First-principles data

## V2O5 (vanadium pentoxide), (010)-oriented film, approximately 12 Å thick
r2SCAN+rVV10 results
ionization potential: 6.96 eV

## InGaSe2 (P-3m1), sheet, 2 layers
HSE06@PBE results
ionization potential: 5.85 eV

## Bi3SbSe3Te3, 2D sheet
hybrid DFT (HSE06) results
remark: doubtful
ionization potential: 6.09 eV

## SnMgSTe (No. 160), (11-20) facet, 10.1 Å thick film
DFT (PBE) results
ionization potential: 4.42 eV

## Bi2Y2Se3Te3 (No. 8), 2D sheet, thickness 1 layer
PBE+D3(BJ) results
remark: doubtful
ionization potential: 5.09 eV

## CsCl-type cesium auride (No. 221), (110) facet, 9.3 Å thick film
DFT (PBE) results
ionization potential: 3.89 eV
lab value: CsAu (Pm-3m): ionisation energy = 4 eV (photoemission threshold)

## ordered GeAs0.5P0.5, substitutional Si impurity at the As site (Si_As) (site 3 of 3) in a sheet, Si doping level: 11.1%
DFT (r2SCAN) results
remark: doubtful
ionization potential: 5.70 eV

## HfZrS2Te2, sheet
PBEsol0 results
ionization potential: 5.50 eV

## PtSTe, 2D sheet
HSE06@PBE results
remark: doubtful
ionization potential: 6.59 eV

## Sn2CdTe3 (No. 164), (10-10) facet, 11.6 Å thick film
DFT (PBE) results
ionization potential: 4.69 eV

## ilmenite CdSnO3 (R-3), (0001) surface, 10.0 Å film
DFT (PBE) results
ionization potential: 6.33 eV

## CuInTe2 (copper indium telluride) (No. 12), (010) facet, 4.1 Å thick film
DFT (PBE) results
ionization potential: 5.27 eV

## BiSb3Se2Te4 (No. 6), 2D sheet, 2 ML
PBE+D3(BJ) results
ionization potential: 4.82 eV

## In2NP (No. 156), (11-20) facet, 9.7 Å thick film
PW91 results
ionization potential: 5.05 eV

## BiSbSeTe2 (No. 12), 2D sheet, thickness 1 layer
DFT-LDA results
ionization potential: 5.19 eV

## BN (boron nitride), substitutional Si impurity at the B site (Si_B) in a sheet, 1 out of 16
DFT-LDA results
remark: doubtful
ionization potential: 4.59 eV